Simulation summary

When a Σ3(112) grain boundary in Cu is calculated with LDA (CP2K, unrelaxed, minimal basis), the RA is 0.1032 fΩ m².